Computed values

4H-silicon carbide, C-F pair (C_Si–F_i), Si_h site, net magnetic moment 0 μB when the charge is +1 and 1 μB when it is 0; HSE06 (remark: one charge is never the lowest (negative U); such energies were too low in their lab check); vertical emission energy if radiative (electron capture at charge +1) 0.62 eV; vertical photoionization energy (electron release from charge 0) 1.85 eV; vertical emission energy if radiative (hole capture at charge 0) 1.29 eV; vertical photoionization energy (hole release from charge +1) 2.52 eV
the gas-phase protolysis AlCl3 + CH3CH2OH → Al(CH3CH2O)Cl2 + HCl; PBE0-D3(BJ)//ωB97X-D3(BJ); reaction enthalpy at 298 K 17.4 kJ/mol
Si dangling-bond defect of the Si_2O≡Si type near the interface of HfO2 on Si(001), 0.4 Å into the Si from interface 1, the upper (001) face of Si against HfO2, total charge 0, reaction: Si• + HCl → Si-Cl + H; r²SCAN (remark: one path at one site in one model; the released atom ends up bonded, not free; the start was held apart, and is no minimum; a doubtful saddle; no saddle lies above both ends; more than one step, with one saddle converged; the path dips below its end; the products have a lower arrangement; r2SCAN's zero-point terms may not suit the hybrids; only H's modes are counted; not checked against measurements); zero-point correction to the forward barrier (with hydrogen) 0.000 eV; zero-point correction to the forward barrier (with deuterium) 0.000 eV; zero-point correction to the reverse barrier (with hydrogen) 0.055 eV; zero-point correction to the reverse barrier (with deuterium) 0.039 eV; zero-point correction to the reaction energy (with hydrogen) -0.055 eV; zero-point correction to the reaction energy (with deuterium) -0.039 eV
bare α-quartz SiO2(0001), closed by siloxane bridges, Cl atom (in Cl3Hf; bonded to Hf; Cl-Hf 2.37 Å) of the adsorbed product of the step HfCl4 → HfCl3* + Cl*, surface coverage 0.70 nm⁻²; r2SCAN ΔSCF on r2SCAN+rVV10 geometries (remark: not checked against measurements; the product may have lower forms); core-level Cl 2p3/2 binding-energy shift (relative to Cl bonded to Hf in gaseous HfCl4) -1.98 eV; initial-state part of the Cl 2p3/2 shift (relative to Cl bonded to Hf in gaseous HfCl4) -1.25 eV; final-state (screening) part of the Cl 2p3/2 shift (relative to Cl bonded to Hf in gaseous HfCl4) -0.73 eV
F interstitial in amorphous Ga-Zn-O (Ga:Zn = 1:2), electron chemical potential at the CBM, ½F2 as the reservoir; r²SCAN (remark: a learned potential made the glass; not checked against measurements); standard deviation over sites of the formation energy (charge -1) 0.26 eV
vacancy on the Ga site near the interface of Al2O3 and GaN (0001), in the GaN, 3.4 Å away from interface 1 with Al2O3, gallium face (0001); TASK (remark: one site in one model; a metastable level in HSE06; the same calculation in HSE06 missed its lab check); transition level above valence band of GaN (0/-1) 1.00 eV; transition level above valence band of GaN (-1/-2) 1.31 eV; transition level above valence band of GaN (-2/-3) 1.14 eV
ClF3 adsorbed on Si(111), with one Cl on each top Si atom, coverage 0.87 per nm², intact; r2SCAN+rVV10 (remark: at best metastable, as a reacted form is lower in r2SCAN+rVV10); net Bader charge on the adsorbate -0.04 e; vacuum level shift on adsorption 0.26 eV
gaseous ZrCl(NH2)2, name: diamidochlorozirconium; binary-encounter-Bethe (BEB) theory on G0W0 levels//ωB97X-D3(BJ) (remark: not checked against measurements); total electron-impact ionization cross section at 8 eV 0.306 Å²; total electron-impact ionization cross section at 10 eV 0.692 Å²; total electron-impact ionization cross section at 12 eV 1.57 Å²; total electron-impact ionization cross section at 15 eV 3.72 Å²; total electron-impact ionization cross section at 20 eV 7.01 Å²; total electron-impact ionization cross section at 30 eV 11.1 Å²
C on O's site near the interface of amorphous HfO2 on amorphous InGaZnO4, 6.7 Å into the amorphous InGaZnO4 from interface 1; HISS (remark: one site in one model; one charge is only metastable; the glass itself may hold the carrier; a nearby site is lower; a lower state of another sort isn't counted; includes a wider rearrangement of the stack; the same calculation in HSE06 missed its lab check); transition level above valence band of amorphous InGaZnO4 (+4/+3) 4.39 eV
gas-phase abstraction W((CH3)3CN)2(N(CH3)2)2 + H → W(CH3C(CH2)(CH3)N)((CH3)3CN)(N(CH3)2)2 + H2; transition-state theory with Eckart tunneling on PW6B95-D3(BJ)//ωB97X-D3(BJ) (remark: not checked against measurements); log10 of the rate constant in cm³ molecule⁻¹ s⁻¹ (100 °C, high-pressure limit) -14.5; log10 of the rate constant in cm³ molecule⁻¹ s⁻¹ (200 °C, high-pressure limit) -13.6; log10 of the rate constant in cm³ molecule⁻¹ s⁻¹ (300 °C, high-pressure limit) -13.0; log10 of the rate constant in cm³ molecule⁻¹ s⁻¹ (400 °C, high-pressure limit) -12.5
gas-phase ZrH3Cl···BH3 adduct formed prior to ligand exchange to ZrH4 and BH2Cl, S = 0; ωB97X-D3(BJ); B-Cl distance (bond that the reaction forms) 4.00 Å; B-Cl Mayer bond order (bond that the reaction forms) 0.00
amorphous gallium-zinc oxide (1:1 Ga:Zn), O atom (bonded to 1 Ga and 3 Zn; 2.54 Å from the defect) at interstitial H (charge -1; as H on metal; nearest metals Zn at 1.6 Å, Ga at 1.8 Å, Zn at 2.4 Å, Ga at 3.0 Å and Zn at 3.1 Å); LAK on r2SCAN geometries (remark: such values missed their lab check; a learned potential made the glass; usually not the lowest form at this charge); quadrupole coupling C_Q of ¹⁷O -2.13 MHz